DFT results

Crystal	System	Theory	Remark	Result
isolated Ti⁰–Tc⁰ atom pair	lowest electronic state found, relative to the separate atoms	scalar-relativistic MP2	not checked against measurements	interaction energy at a separation of 0.35 Å 4373.9 eV; interaction energy at a separation of 0.4 Å 3037.6 eV; interaction energy at a separation of 0.45 Å 2183.3 eV; interaction energy at a separation of 0.5 Å 1604.9 eV; interaction energy at a separation of 0.6 Å 913.1 eV; interaction energy at a separation of 0.8 Å 293.5 eV
aqueous-phase reaction between H2O2 and Si(OH)(GeH3)(SiH3)2 forming H2O and Si(OH)(SiH3)2(OGeH3)	undissociated molecules at 1 mol/L in pure water, no explicit solvent	LC-ωPBE-D3(BJ)/SMD//B3LYP-D4	checked against only a few measurements	ΔG of reaction (25 °C) -437.7 kJ/mol